Calculated properties

Compound, Space group, System, Theory, Remark, E_vac − E_F [eV]
ordered FeS₀.₅Se₀.₅, P4mm, "freestanding sheet, 3 layers", PBE+D3(BJ), doubtful, 4.80
(112̄0) ordered InP₀.₅Sb₀.₅ surface, R3̄m, 4.0 Å film, PBEsol, -, 4.74
(110) AsMnPt surface, F4̄3m, 10.5 Å film, PBEsol, -, 4.66
(112̄0) AlZn surface, R3̄m, 7.2 Å film, WC, -, 3.67
MoTe₄Ti, -, freestanding sheet, LDA, -, 5.34
(101̄0) AlNiZr surface, P6̄2m, 11.9 Å film, LDA, -, 3.49
HfNbW2C3, R3m, "(11-20) surface, 6.3 Å film", r²SCAN, -, 3.76
ScInSe3, P3m1, "sheet, 2 layers", LDA, doubtful, 4.04
(010) Al₂As₃B₂Sb surface, Cm, 5.6 Å film, PBEsol, -, 5.12
(100) CaGe₂Zn₂ surface, P4/nmm, 4.2 Å film, PBEsol, -, 4.05
(001) Al₂CoNi surface, P2₁, 13.7 Å film, PBEsol, -, 4.52
Mo₃Se₄, R3̄m, "freestanding sheet, 1 layer", PBE+D3(BJ), -, 4.69